{"compound": "6R-CaSi2", "space_group": "R-3m", "system": "In(Si) defect (site 1 of 2), on 1 of 16 sublattice sites", "method": "LDA", "remark": "doubtful: it includes the strain energy of another functional's geometry", "ΔE_sub [eV]": 0.8}
{"compound": "trigonal indium gallium aluminum nitride In3GaAl2N6", "space_group": "P3m1", "system": "Zn(In) defect (site 3 of 3), on 1 of 9 sublattice sites", "method": "PBEsol", "ΔE_sub [eV]": 0.6}
{"compound": "trigonal Cd2SSe", "space_group": "P3m1", "system": "Cl(S) defect, on 1 of 9 sublattice sites", "method": "PBEsol", "remark": "doubtful: it includes the strain energy of another functional's geometry", "ΔE_sub [eV]": 0.5}
{"compound": "trigonal Pt2S2SeTe", "space_group": "P3m1", "system": "Cl(S) defect (site 2 of 2), on 1 of 8 sublattice sites", "method": "SevenNet-0 (machine-learned potential)", "remark": "doubtful: it includes the strain energy of another functional's geometry", "ΔE_sub [eV]": -0.4}
{"compound": "hexagonal CrMoCN", "space_group": "P-6m2", "system": "B(C) defect, on 1 of 8 sublattice sites", "method": "PBEsol", "ΔE_sub [eV]": 0.3}
{"compound": "trigonal GeSi11", "space_group": "P3m1", "system": "As(Ge) defect, on 1 of 4 sublattice sites", "method": "PBE", "remark": "doubtful: it includes the strain energy of another functional's geometry", "ΔE_sub [eV]": 0.5}
{"compound": "trigonal NbMoS3Se", "space_group": "P3m1", "system": "Te(S) defect (site 2 of 3), on 1 of 12 sublattice sites", "method": "LDA", "remark": "doubtful: it includes the strain energy of another functional's geometry", "ΔE_sub [eV]": 1.1}
{"compound": "trigonal hafnium tungsten aluminum carbide Hf3WAl2C2", "space_group": "P3m1", "system": "Si(C) defect (next to 3 Hf and 3 W), on 1 of 8 sublattice sites", "method": "PBEsol", "ΔE_sub [eV]": 2.6}
{"compound": "cubic K2SiF6", "space_group": "Fm-3m", "system": "Cs substituting for K, 1 in 8", "method": "MACE-MPA-0 (machine-learned potential)", "ΔE_sub [eV]": 0.1}
{"compound": "Nb2W2S5Se3", "space_group": "P3m1", "system": "Br substituting for Se (site 2 of 3), 1 in 9", "method": "r²SCAN", "remark": "doubtful: it includes the strain energy of another functional's geometry", "ΔE_sub [eV]": -0.6}
{"compound": "tetragonal sodium vanadium oxide Na3VO4", "space_group": "I-42m", "system": "Ti(V) defect, on 1 of 4 sublattice sites", "method": "r²SCAN", "ΔE_sub [eV]": 1.7}
{"compound": "orthorhombic niobium oxide Nb2O5", "space_group": "Pbam", "system": "Sn(Nb) defect, on 1 of 8 sublattice sites", "method": "PBEsol", "remark": "doubtful: the cell isn't fully relaxed", "ΔE_sub [eV]": 6.1}
{"compound": "tetragonal intermetallic LaAgAl3", "space_group": "I4mm", "system": "Si(Al) defect (5-fold site), on 1 of 27 sublattice sites", "method": "PBE+D3(BJ)", "remark": "doubtful: it includes the strain energy of another functional's geometry", "ΔE_sub [eV]": -0.3}
{"compound": "trigonal Ge", "space_group": "P-3m1", "system": "Sn(Ge) defect, on 1 of 36 sublattice sites", "method": "LDA", "remark": "doubtful: it includes the strain energy of another functional's geometry", "ΔE_sub [eV]": 0.3}
{"compound": "cubic perovskite BaRuO3", "space_group": "Pm-3m", "system": "Pb(Ba) defect, on 1 of 7 sublattice sites", "method": "PBE", "remark": "doubtful: it includes the strain energy of another functional's geometry", "ΔE_sub [eV]": 4.5}
{"compound": "Mg3SSeTe", "space_group": "P3m1", "system": "Al substituting for Mg (next to 1 S and 3 Se), 1 in 12", "method": "SCAN", "remark": "doubtful: it includes the strain energy of another functional's geometry", "ΔE_sub [eV]": 2.6}
{"compound": "monoclinic intermetallic TiAl3", "space_group": "C2/m", "system": "Hf(Ti) defect, on 1 of 6 sublattice sites", "method": "LDA", "remark": "doubtful: it includes the strain energy of another functional's geometry", "ΔE_sub [eV]": 0.2}
{"compound": "Hf3Si3P8", "space_group": "Imm2", "system": "Ta substituting for Hf (site 1 of 2), 1 in 6", "method": "LDA", "ΔE_sub [eV]": 0.8}
{"compound": "tetragonal tungsten oxide WO3", "space_group": "P-42_1m", "system": "vanadium-on-tungsten substitution, on 1 of 8 sublattice sites", "method": "PBE", "remark": "doubtful", "ΔE_sub [eV]": 1.8}
{"compound": "monoclinic In5P2As3", "space_group": "Cm", "system": "Se(P) defect (site 2 of 2), on 1 of 6 sublattice sites", "method": "PET-OMAD-S (machine-learned potential)", "ΔE_sub [eV]": -0.5}
{"compound": "trigonal intermetallic Li5Al4", "space_group": "P-3m1", "system": "Pb(Al) defect (next to 4 Al and 10 Li), on 1 of 16 sublattice sites", "method": "PET-OMat-S (machine-learned potential)", "ΔE_sub [eV]": 0.5}
{"compound": "orthorhombic GaB2N3", "space_group": "Imm2", "system": "C(N) defect (3-fold site), on 1 of 15 sublattice sites", "method": "PBEsol", "ΔE_sub [eV]": 3.9}
{"compound": "low quartz (SiO2)", "system": "Ga(Si) defect, on 1 of 9 sublattice sites", "method": "PBE", "ΔE_sub [eV]": 5.6}
{"compound": "monoclinic Mo4Se4TeS3", "space_group": "Cm", "system": "Sb(Se) defect (site 1 of 4), on 1 of 8 sublattice sites", "method": "r²SCAN+rVV10", "remark": "doubtful: it includes the strain energy of another functional's geometry", "ΔE_sub [eV]": 2.2}